Computed values

compound, system, method, remark, result
dissociation of adsorbed CH3CH2I into adsorbed C2H5 and I on CH2CHCH2-precovered Ru(0001) (2.9 CH2CHCH2 per nm²), slab cell with a surface area of 1.02 nm², rev-vdW-DF2, this method missed its lab check on clean surfaces' barriers; the program warned about an electronic state; any barrier to entering the layer is left out, apparent activation energy relative to the gas-phase reactant -0.93 eV
4H-silicon carbide, "Os at the Si position (Os_Si), 4H polytype, charge -1, spin 1/2, on the hexagonal site of Si, about Cs symmetry, nucleus: Si with 4 C at 1.88 to 1.90 Å, 3.09 Å from the atom with the most spin, mean of 2 alike", DD-PBE0 on HSE06 geometries, -, local spin population from Voronoi analysis 0.012 electrons
a-HfO2 (6.7 F/nm²), "F atom (bonded to Hf of the surface) of reacted XeF2 (split into Xe (with no bond to the surface) and 2 × F (on Hf)), θ = 0.84 nm⁻²", r²SCAN on r²SCAN+rVV10 geometries, "one small patch, and a learned potential made the glass; the surface is metastable, as it has a lower form; other products may be lower", "ground-state QTAIM charge of F -0.71 e; Bader charge on core-ionised F, counting the hole's positive charge 0.03 e; Bader electrons gained by the adsorbate upon core-hole creation (overestimates the charge transfer) 0.24"
"amorphous SiO2 bearing F, in a rearranged configuration", "one impact of a neutral 25 eV Ar atom, incident along the normal, aimed at a point 0.1 Å from the highest atom, which is F, on a line that passes 0.10 Å from F 0.8 Å above the top and 1.02 Å from Si 0.4 Å below the top, slab at 0 K, at the moment of the greatest force on the projectile", DFT (r2SCAN), "not checked against measurements; one trajectory, not a mean; a learned potential made the glass", potential energy relative to the slab at rest and the projectile at infinity 10.17 eV